Task: estimate the r²SCAN+rVV10 result for the reaction PH3(g) → PH2* + H* (dissociative adsorption) at two bonded surface atoms (bare Ge and bare Ge) on otherwise hydrogen-covered silicon (110) surface (surface cell area 1.25 nm²) (remark: this method missed its lab check on barriers).
Answer: ΔE‡ (from the adsorbed state) 0.75 eV, ΔE‡ measured from the infinitely separated reactants -0.14 eV and Ea,rev 1.59 eV

Q: What does r²SCAN+rVV10 give for the reaction SiH3* + H* → SiH2* + H2(g) (elimination from an adsorbed fragment; the group's H leaves with the other site's H) at two bonded surface atoms (Ge-SiH3 and Ge-H) on otherwise H-covered Ge(110) (1.36 nm² cell) (remark: not checked against measurements)?
A: The energy barrier is 2.21 eV.

Q: What does rev-vdW-DF2//r²SCAN+rVV10 give for the etch step (*O)SiF3 + COF2(g) → *OCOF + SiF4(g) (COF2 breaking the last Si-O back bond; once the site has reacted with 2 HF) on amorphous SiO2 with 4.1 OH per nm² (at the Si that starts bonded to F at 1.56, F at 1.57, F at 1.57 and O at 1.60 Å, whose 1.60 Å bond breaks, 1.45 nm² cell) (remark: r2SCAN+rVV10 missed its lab check on barriers; one patch of a glass that a learned potential made; one site of one small amorphous model; the surface is metastable, as it has a lower form)?
A: The barrier height ΔE‡ above the adsorbed pre-reaction complex is 1.63 eV, the transition-state energy minus the sum of the isolated reactant energies is 1.23 eV, the reverse barrier height measured from the adsorbed product state is 1.68 eV and the effective barrier (largest energy rise from an earlier to a later state along the pathway, including desorption) is 1.63 eV.

Q: What does HSE06-D3(BJ)//r²SCAN+rVV10 give for the ligand transfer F* + GeCl4 → Cl* + GeFCl3, which hands Cl to a top Hf atom (originally bonded to 5 F and 3 O) on fluorinated monoclinic HfO2(-111), with 18.3 F per nm² (1.31 nm² cell) (remark: r2SCAN+rVV10 missed its lab check on barriers; the starting site has a lower form; the surface is metastable, as it has a lower form)?
A: The barrier height measured from the adsorbed state is 1.15 eV, the relative energy of the transition state, with the separated reactants as zero is 0.54 eV and the Ea,rev (from the adsorbed products) is 0.45 eV.

Q: What does rev-vdW-DF2//r²SCAN+rVV10 give for the etch step (*Si)2(*SiCl)SiCl + HCl(g) → (*Si)(*SiCl)SiCl2 + *SiH (HCl breaking the Si-Si back bond) on Cl-terminated Si(100)-(2×1), one Cl per dimer atom (surface unit cell of 1.18 nm²) (remark: r2SCAN+rVV10 missed its lab check on barriers)?
A: The barrier height measured from the adsorbed state is 1.53 eV, the relative energy of the transition state, with the separated reactants as zero is 1.39 eV, the reverse reaction barrier is 1.23 eV and the max_(i<j) (Ej − Ei) along the reaction path is 1.53 eV.

Q: What does HSE06-D3(BJ)//r²SCAN+rVV10 give for the etch step (*N)SiF3 + FNO(g) → *N(NO) + SiF4(g) (FNO breaking the last Si-N back bond; once the site has reacted with 2 HF) on amorphous Si3N4 with F and NH surface densities of 4.3 and 4.3 nm⁻², respectively (Si site, reactant r(Si-F) = 1.57, 1.58, 1.58 Å and r(Si-N) = 1.67 Å, rupture of the 1.67 Å bond, A_cell = 1.16 nm²) (remark: r2SCAN+rVV10 missed its lab check on barriers; a lower path may exist; its edge-sharing tetrahedra may be unusually reactive; one patch of a glass that a learned potential made; one site of one small amorphous model; the surface is metastable, as it has a lower form)?
A: The barrier height ΔE‡ above the adsorbed pre-reaction complex is 0.55 eV, the transition-state energy minus the sum of the isolated reactant energies is 0.26 eV, the reverse barrier height measured from the adsorbed product state is 1.52 eV and the effective barrier (largest energy rise from an earlier to a later state along the pathway, including desorption) is 0.58 eV.

Task: estimate the r²SCAN+rVV10 result for the reaction Ru(chd)(CO)3 → Ru(chd)(CO)2* + CO* (Ru(chd)(CO)3 = tricarbonyl(1,3-cyclohexadiene)ruthenium) at a full inhibitor layer of pyridine (bound by pyridine → C5H4N* + ½ H2; 4.5 per nm²) on pristine (100) surface of TiN (1.78 nm² surface unit cell) (remark: not checked against measurements; a higher saddle may lie on the way; from a constrained structure, not a true saddle; its electronic state is in doubt).
Answer: barrier height measured from the adsorbed state 2.23 eV

Task: estimate the HSE06-D3(BJ)//r²SCAN+rVV10 result for the reaction Ge (adatom) + Sb (top layer) → Ge (top layer) + Sb (adatom) (an adatom's exchange into the top layer) on clean Si(001)-(2×1) surface with Sb as the topmost atomic layer (surface cell area 2.36 nm²) (remark: not checked against measurements).
Answer: energy barrier 1.01 eV and Ea,rev 0.67 eV